DFT results

compound  space group  system  method  remark  result
amorphous phase of In-Ga-Zn-O with 2:1:2 cation stoichiometry  -  O atom (neighbours Ga at 1.85 Å (which has 4 O), Zn at 1.99 Å (5 O), In at 2.19 Å (6 O)), non-defective cell, melt-quench realization 3  r2SCAN ΔSCF  not checked against measurements; a learned potential made the glass  core-level O 1s binding-energy shift (relative to its element's mean in the defect-free film) -0.55 eV
HfO2 on Al2O3 (both amorphous)  -  O atom (bonded to 1 Al at 1.80 Å and 2 Hf at 2.00 to 2.28 Å; 4.4 Å from the defect's centre; 1.4 Å into the amorphous HfO2 from the interface) at an O vacancy (charge +2; 1.0 Å into the amorphous Al2O3 from the interface) in a stack  PBEsol ΔSCF on HSE06 geometries  atoms' shifts narrowly missed their lab check; one small model of the interface; includes a wider rearrangement of the stack  core-level O 1s binding-energy shift (relative to the same atom without the defect) 0.35 eV; initial-state part of the O 1s shift (relative to the same atom without the defect) 0.30 eV; final-state (screening) part of the O 1s shift (relative to the same atom without the defect) 0.05 eV
amorphous phase of In-Ga-Zn-O with 2:2:1 cation stoichiometry  -  O atom (neighbours Ga at 1.86 Å (which has 4 O), Zn at 2.01 Å (4 O), In at 2.11 Å (6 O)), non-defective cell, melt-quench realization 2  r2SCAN ΔSCF  not checked against measurements; a learned potential made the glass  core-level O 1s binding-energy shift (relative to its element's mean in the defect-free film) -0.30 eV
a-Ga2O3  -  O atom (neighbours Ga at 1.87 Å (which has 4 O), Ga at 1.91 Å (4 O), Ga at 1.94 Å (4 O); 2.06 Å from the defect) at an O vacancy (charge +2; the missing O was bonded to 3 Ga; nearest metals Ga at 1.9 Å, Ga at 2.0 Å, Ga at 2.1 Å, Ga at 2.7 Å and Ga at 2.9 Å)  r2SCAN ΔSCF  not checked against measurements; a learned potential made the glass; without the cell's charged background, about 0.2 eV higher per unit of positive charge  core-level O 1s binding-energy shift (relative to its element's mean in the defect-free film) 0.80 eV
a-InGaZnO4  -  O atom (neighbours Zn at 2.00 Å (which has 4 O), In at 2.10 Å (5 O), Ga at 2.16 Å (5 O), In at 2.19 Å (5 O); 2.13 Å from the defect) at an O vacancy holding one H (charge +1; as H on metal; the missing O was bonded to 1 In, 2 Ga and 1 Zn; nearest metals Ga at 1.8 Å, Zn at 2.1 Å, In at 2.3 Å, Ga at 2.3 Å and Ga at 3.4 Å)  HSE06 ΔSCF on r2SCAN geometries  not checked against measurements; a learned potential made the glass; without the cell's charged background, about 0.2 eV higher per unit of positive charge  core-level O 1s binding-energy shift (relative to its element's mean in the defect-free film) 0.59 eV
Al2O3-covered Al0.25Ga0.75N(0001)  -  O atom (bonded to 3 Al at 1.74 to 1.97 Å; 1.1 Å from the defect's centre; 4.7 Å into the amorphous Al2O3 from the interface at the N face (000-1) of Al0.25Ga0.75N) at an O vacancy (charge +2; 3.9 Å into the amorphous Al2O3 from the interface at the N face (000-1) of Al0.25Ga0.75N) in a stack  PBEsol ΔSCF on HSE06 geometries  atoms' shifts narrowly missed their lab check; one small model of the interface; the glass has partly ordered; includes a wider rearrangement of the stack; atoms move off their sites  core-level O 1s binding-energy shift (relative to the same atom without the defect) 1.15 eV; initial-state part of the O 1s shift (relative to the same atom without the defect) 1.12 eV; final-state (screening) part of the O 1s shift (relative to the same atom without the defect) 0.03 eV
amorphous phase of In-Ga-Zn-O with 1:2:1 cation stoichiometry  -  O atom (neighbours Ga at 1.89 Å (which has 4 O), Ga at 1.89 Å (4 O), Ga at 1.98 Å (5 O)), non-defective cell, melt-quench realization 3  HSE06 ΔSCF on r2SCAN geometries  not checked against measurements; a learned potential made the glass  core-level O 1s binding-energy shift (relative to its element's mean in the defect-free film) 0.47 eV
SiO2 on InGaZnO4 (both amorphous)  -  O atom (bonded to 3 Si at 1.76 to 1.81 Å; 4.7 Å from the defect's centre; 5.7 Å into the amorphous SiO2 from the interface) at an O vacancy (charge +2; 3.0 Å into the amorphous SiO2 from the interface) in a stack  r2SCAN ΔSCF on HSE06 geometries  atoms' shifts narrowly missed their lab check; one small model of the interface; includes a wider rearrangement of the stack; atoms move off their sites; includes this model's interface dipole; not converged with the cell's size  core-level O 1s binding-energy shift (relative to the mean line inside the amorphous InGaZnO4 without the defect) 4.59 eV
4H-silicon carbide  P6_3mc  O–C complex (O_C–C_Si), 4H polytype, charge +2, on the Si site with 4 C at 1.88 to 1.89 Å and the C site with 4 Si at 1.88 to 1.90 Å, atom: O with 3 Si at 1.84 Å, part of the defect  r2SCAN ΔSCF  such values missed their lab check  core-level O 1s binding-energy shift (relative to O on C's site at charge +2) -0.42 eV; initial-state part of the O 1s shift (relative to O on C's site at charge +2) -0.96 eV; final-state (screening) part of the O 1s shift (relative to O on C's site at charge +2) 0.54 eV
bare, unpassivated (110) NiAl  -  O atom (in C2H3O; bonded to C, and to Al of the surface; accepting an H bond from O) of reacted acetic acid (split into C2H3O (on Al and Ni) and OH (on Al and Ni)), coverage 1.08 × 10¹⁴ cm⁻²  r2SCAN ΔSCF on r2SCAN+rVV10 geometries  not checked against measurements; other products may be lower  core-level O 1s binding-energy shift (relative to O bonded to C in gaseous AcOH, after adding the adsorbate-free surface's work function) -1.94 eV; initial-state part of the O 1s shift (relative to O bonded to C in gaseous AcOH, after adding the adsorbate-free surface's work function) 1.83 eV; final-state (screening) part of the O 1s shift (relative to O bonded to C in gaseous AcOH, after adding the adsorbate-free surface's work function) -3.77 eV
amorphous In-Ga oxide (In:Ga = 2:1)  -  O atom (neighbours Ga at 1.87 Å (which has 4 O), Ga at 1.88 Å (4 O), In at 2.15 Å (5 O); 1.97 Å from the defect) at an O vacancy (charge 0; the missing O was bonded to 3 In and 1 Ga; nearest metals In at 1.7 Å, In at 2.0 Å, Ga at 2.2 Å, In at 2.7 Å and Ga at 3.3 Å)  r2SCAN ΔSCF  not checked against measurements; a learned potential made the glass; includes a lasting rearrangement of the glass  core-level O 1s binding-energy shift (relative to its element's mean in the defect-free film) 0.87 eV
amorphous phase of In-Ga-Zn-O with 4:1:1 cation stoichiometry  -  O atom (neighbours Ga at 1.86 Å (which has 4 O), Zn at 2.12 Å (4 O), In at 2.16 Å (5 O), Zn at 2.18 Å (4 O); 2.54 Å from the defect) at an O vacancy (charge +2; the missing O was bonded to 1 In, 1 Ga and 2 Zn; nearest metals In at 2.3 Å, Zn at 2.4 Å, Zn at 2.5 Å, Ga at 3.1 Å and Zn at 3.2 Å)  r2SCAN ΔSCF  not checked against measurements; a learned potential made the glass; includes a lasting rearrangement of the glass; without the cell's charged background, about 0.2 eV higher per unit of positive charge  core-level O 1s binding-energy shift (relative to its element's mean in the defect-free film) 0.82 eV
HfO2 on InGaZn4O7 (both amorphous)  -  O atom (bonded to 1 H at 0.97 Å, 1 Zn at 1.99 Å and 2 Hf at 2.23 to 2.75 Å; bonded to the added H; 0.1 Å into the amorphous InGaZn4O7 from the interface) at an O vacancy with added 2 H (charge +2; 0.1 Å into the amorphous InGaZn4O7 from the interface) in a stack  PBEsol ΔSCF on HSE06 geometries  atoms' shifts narrowly missed their lab check; one small model of the interface; includes a wider rearrangement of the stack  core-level O 1s binding-energy shift (relative to the mean line inside the amorphous InGaZn4O7 without the defect) 1.33 eV; initial-state part of the O 1s shift (relative to the mean line inside the amorphous InGaZn4O7 without the defect) 0.54 eV; final-state (screening) part of the O 1s shift (relative to the mean line inside the amorphous InGaZn4O7 without the defect) 0.79 eV
amorphous Al2O3 capacitor with TaN(001) electrodes and 4.8 excess O atoms per nm²  -  added O atom (bonded to 4 Ta at 2.02 to 2.05 Å; 3.3 Å into the electrode from the electrode's outer plane) at interstitial O (3.3 Å into the electrode from the electrode's outer plane) in a stack  PBEsol ΔSCF on r2SCAN geometries  atoms' shifts narrowly missed their lab check; one small model of the interface; the stack has a lower, rebuilt form; includes a wider rearrangement of the stack; the shift's zero is unsure by a few tenths of an eV; includes this model's interface dipole  core-level O 1s binding-energy shift (relative to the mean line 3 to 5.5 Å from the metal in the amorphous Al2O3 without the defect) -0.57 eV; initial-state part of the O 1s shift (relative to the mean line 3 to 5.5 Å from the metal in the amorphous Al2O3 without the defect) 0.98 eV; final-state (screening) part of the O 1s shift (relative to the mean line 3 to 5.5 Å from the metal in the amorphous Al2O3 without the defect) -1.55 eV
bare Si0.5Ge0.5(100) slab with surface dimers buckled in a p(2 × 2) pattern  -  O atom (bonded to C, and to Si of the surface) of intact adsorbed acetic acid, coverage 0.82 × 10¹⁴ cm⁻²  HSE06 ΔSCF on r2SCAN+rVV10 geometries  not checked against measurements; one random arrangement of the alloy; less sure, as electrons probably drifted into a level that the hole pulls down  core-level O 1s binding-energy shift (relative to O bonded to C in gaseous AcOH) 0.53 eV
Si(001) channel with La-doped HfO2/SiO2 as gate dielectric  -  O atom (bonded to 2 Si at 1.65 to 1.66 Å with an angle of 134°; 3.3 Å from the defect's centre; 1.3 Å into the amorphous SiO2 from the Si/SiO2 interface at the channel's upper face) at a Si dangling bond (backed by three Si) (charge +1; 1.0 Å into the Si from the Si/SiO2 interface at the channel's upper face) in a stack  HSE06 ΔSCF  atoms' shifts narrowly missed their lab check; one small model of the interface  core-level O 1s binding-energy shift (relative to the same atom without the defect) 0.20 eV
amorphous oxide of In and Ga in the atomic ratio 1:1  -  O atom (neighbours Ga at 1.84 Å (which has 4 O), Ga at 1.88 Å (5 O), In at 2.24 Å (5 O); 3.86 Å from the defect) at an O vacancy (charge +2; the missing O was bonded to 2 In and 1 Ga; nearest metals In at 2.1 Å, In at 2.7 Å, Ga at 3.0 Å, Ga at 3.1 Å and Ga at 3.2 Å)  HSE06 ΔSCF on r2SCAN geometries  not checked against measurements; a learned potential made the glass; includes a lasting rearrangement of the glass; without the cell's charged background, about 0.2 eV higher per unit of positive charge  core-level O 1s binding-energy shift (relative to its element's mean in the defect-free film) -0.02 eV
amorphous phase of In-Ga-Zn-O with 1:1:2 cation stoichiometry  -  O atom (neighbours Zn at 1.84 Å (which has 3 O), Zn at 1.95 Å (4 O), Zn at 2.16 Å (5 O), In at 2.21 Å (6 O)), non-defective cell, melt-quench realization 1  r2SCAN ΔSCF  not checked against measurements; a learned potential made the glass  core-level O 1s binding-energy shift (relative to its element's mean in the defect-free film) -0.41 eV
amorphous oxide of In and Ga in the atomic ratio 3:1  -  O atom (neighbours Ga at 1.89 Å (which has 4 O), In at 2.12 Å (5 O), In at 2.35 Å (7 O), In at 2.48 Å (6 O); 2.51 Å from the defect) at interstitial H (charge -1; as H on metal; nearest metals In at 1.8 Å, In at 1.9 Å, Ga at 2.8 Å, Ga at 3.2 Å and In at 3.5 Å)  LAK ΔSCF on r2SCAN geometries  not checked against measurements; a learned potential made the glass; usually not the lowest form at this charge; without the cell's charged background, about 0.2 eV higher per unit of positive charge  core-level O 1s binding-energy shift (relative to its element's mean in the defect-free film) -0.15 eV
amorphous phase of In-Ga-Zn-O with 2:1:1 cation stoichiometry  -  O atom (neighbours Ga at 1.92 Å (which has 5 O), In at 2.02 Å (5 O), In at 2.03 Å (6 O); 3.75 Å from the defect) at an O vacancy (charge 0; the missing O was bonded to 2 In, 1 Ga and 1 Zn; nearest metals Zn at 1.4 Å, In at 2.3 Å, In at 2.4 Å, Ga at 2.4 Å and Zn at 3.5 Å)  r2SCAN ΔSCF  not checked against measurements; a learned potential made the glass; it may ionize in a larger cell  core-level O 1s binding-energy shift (relative to its element's mean in the defect-free film) -0.47 eV
hafnon (hafnium silicate)  -  Zn atom occupying a Hf lattice site, charge -2, atom: O with 1 Si at 1.61 Å, 1 Zn at 2.11 Å and 1 Hf at 2.17 Å, 2.1 Å from the defect  r2SCAN ΔSCF  such values missed their lab check  core-level O 1s binding-energy shift (relative to the perfect crystal) -1.20 eV; initial-state part of the O 1s shift (relative to the perfect crystal) -1.16 eV; final-state (screening) part of the O 1s shift (relative to the perfect crystal) -0.04 eV
amorphous phase of In-Ga-Zn-O with 3:1:1 cation stoichiometry  -  O atom (of those within 4 Å) whose 1s level changes most at an O vacancy holding two H (charge 0)  r2SCAN ΔSCF  not checked against measurements; a learned potential made the glass  core-level O 1s binding-energy shift (relative to its element's mean in the defect-free film, mean over 4 sites) 0.11 eV; core-level O 1s binding-energy shift (relative to its element's mean in the defect-free film, lowest of 4 sites) -0.50 eV; core-level O 1s binding-energy shift (relative to its element's mean in the defect-free film, highest of 4 sites) 0.85 eV; scatter (1σ) of the core-level O 1s binding-energy shift (over 4 sites) 0.56 eV
TiN(001)/m-HfO2(010)/TiN(001) (+3.7 O/nm²)  -  O atom (bonded to 1 Al at 1.84 Å and 2 Hf at 2.02 to 2.15 Å; bonded to the added Al; 4.1 Å into the monoclinic HfO2(010) from the electrode's outer plane) at Al on Hf's site (3.3 Å into the monoclinic HfO2(010) from the electrode's outer plane) in a stack  PBEsol ΔSCF on r2SCAN geometries  atoms' shifts narrowly missed their lab check; one small model of the interface; the shift's zero is unsure by a few tenths of an eV  core-level O 1s binding-energy shift (relative to the mean line 3 to 5.5 Å from the metal in the monoclinic HfO2(010) without the defect) -0.33 eV; initial-state part of the O 1s shift (relative to the mean line 3 to 5.5 Å from the metal in the monoclinic HfO2(010) without the defect) -0.51 eV; final-state (screening) part of the O 1s shift (relative to the mean line 3 to 5.5 Å from the metal in the monoclinic HfO2(010) without the defect) 0.18 eV
HfO2 film on the In-terminated InAs(001) substrate  -  O atom (bonded to 3 Hf at 2.00 to 2.11 Å; 1.7 Å into the amorphous HfO2 from the interface) in a stack  PBEsol ΔSCF on HSE06 geometries  atoms' shifts narrowly missed their lab check; one small model of the interface  core-level O 1s binding-energy shift (relative to the mean line inside the amorphous HfO2) -0.37 eV; initial-state part of the O 1s shift (relative to the mean line inside the amorphous HfO2) -0.30 eV; final-state (screening) part of the O 1s shift (relative to the mean line inside the amorphous HfO2) -0.07 eV